Simulation summary

organosilica glass (SiCOH) with Si:CH3 = 3:2 (model composition Si₂₇C₁₈O₄₅H₅₄), reaction Si-O + HBr → Si-Br + H-O of one molecule with one Si-O bond, one site picked for a low-lying TS, d(Si–O) = 1.63 Å, ∠Si–O–Si = 140°, attacked Si bound to 3 O + 1 C, leaving O to 2 Si | transition-state theory on r2SCAN+rVV10 (remark: not checked against measurements; the glass is a bond-switching model; may be several orders of magnitude too high; rough, as the saddle's unstable mode wasn't resolved; no tunnelling or back reaction) | log10 of the rate constant in s⁻¹ (once the molecule is beside the bond, 25 °C) -10.0 | log10 of the rate per bond in s⁻¹ (in equilibrium with the gas at 1 bar, 25 °C) -11.0
amorphous oxide with a metal composition of In:Ga:Zn = 2:1:1, O atom (bonded to 2 In and 1 Zn; 3.52 Å from the defect) at an O vacancy (charge 0; the missing O was bonded to 3 In and 1 Zn; nearest metals In at 1.8 Å, In at 2.0 Å, Zn at 2.1 Å, In at 2.6 Å and Ga at 3.3 Å) | HSE06 on r2SCAN geometries (remark: such values missed their lab check; a learned potential made the glass) | quadrupole coupling C_Q of ¹⁷O 4.84 MHz
Si3N4 on Si(111), mean line of the regular Si atoms inside the amorphous Si3N4 in a stack | r2SCAN ΔSCF on HSE06 geometries (remark: one small model of the interface; includes this model's interface dipole) | core-level Si 2p binding energy (from the valence band maximum of Si, calibrated to one measured line) 101.95 eV
amorphous InGaZnO4, O atom (neighbours Zn at 1.92 Å (which has 4 O), Zn at 2.05 Å (5 O), In at 2.10 Å (4 O), In at 2.36 Å (6 O); 2.94 Å from the defect) at an O vacancy (charge +1; the missing O was bonded to 2 In, 1 Ga and 1 Zn; nearest metals Zn at 2.2 Å, In at 2.2 Å, In at 2.4 Å, Ga at 2.8 Å and Zn at 3.2 Å) | HSE06 on r2SCAN geometries (remark: a learned potential made the glass; it may ionize in a larger cell; this form is never the stable one in HSE06) | net s spin on the atom (in its PAW sphere) 0.008 electrons | net p spin on the atom (in its PAW sphere) 0.060 electrons